Computed values

ordered Hf0.25Zr0.75Si (Pm) was studied in DFT (r2SCAN), where its mean Bader basin volume (Hf) equals 15.1 Å³, its mean Bader basin volume (Zr) equals 14.9 Å³ and its mean Bader basin volume (Si) equals 20.0 Å³. CaIn5Rh6 (Cmmm) was studied in DFT (r2SCAN), where its elastic constant (C11) equals 252 GPa, its elastic constant (C12) equals 88.1 GPa, its elastic constant (C13) equals 113 GPa, its elastic constant (C22) equals 249 GPa, its elastic constant (C23) equals 113 GPa and its elastic constant (C33) equals 222 GPa. FO2SbSr (P21/m) was studied in r2SCAN shifted to the HSE06 gap, where its refractive index at long wavelengths equals 1.80, its electronic permittivity equals 3.23, its refractive index at 589 nm equals 1.84, its birefringence at long wavelengths equals 0.116, its birefringence at 589 nm equals 0.133 and its Abbe number equals 26. Within DFT (r2SCAN), Y3Cu8Zn3 (Immm) is found to have a reflectance (450 nm) of 57 %, a reflectance (550 nm) of 64 %, a reflectance (633 nm) of 69 % and a reflectance (650 nm) of 71 %. Within DFT (r2SCAN), S5Sc6Si (C2/m) is found to have a field gradient Vzz (Si) of 0.12 ×10²¹ V/m² and a field gradient's asymmetry (Si) of 0.70. Li3Mg2NbO6 (Fddd) was studied in DFT (r2SCAN), where its mean Bader charge (Li) equals 0.90 e, its mean Bader charge (Mg) equals 1.75 e, its mean Bader charge (Nb) equals 2.84 e and its mean Bader charge (O) equals -1.51 e. Ca3O12Te2Zn3 (Ia-3d) was studied in DFT (r2SCAN), where its electrons per atom (filled shells, Zn 3d) equals 9.9, its band centre from the valence band top (filled shells, Zn 3d) equals -3.95 eV, its electrons per atom (filled shells, Te 5s) equals 0.7, its band centre from the valence band top (filled shells, Te 5s) equals -9.31 eV, its electrons per atom (filled shells, Te 5p) equals 1.2 and its band centre from the valence band top (filled shells, Te 5p) equals -5.21 eV. Al2Au4Cu3 (C2/m) was studied in DFT (r2SCAN), where its bulk modulus equals 153 GPa. BCFe2Sc (Cmcm) was studied in DFT (r2SCAN) (remark: metallic, and in good metals electrons carry most of the heat), where its bulk over shear modulus equals 1.74, its longitudinal sound speed equals 7.67 km/s, its transverse sound speed equals 4.37 km/s, its mean sound speed equals 4.86 km/s, its Debye temperature equals 656 K and its minimum lattice thermal conductivity equals 1.9 W/(m K). CuRhSn4 (I41/amd) was studied in DFT (r2SCAN), where its states at the Fermi level equals 0.33 per eV per atom. Within DFT (r2SCAN), B3Ba3O9Rh (R-3) is found to have a calculated least direct gap of 2.23 eV. Within r2SCAN+U, FeLiO6Sm2 (R-3) is found to have an electron effective mass of 3.40 m_e.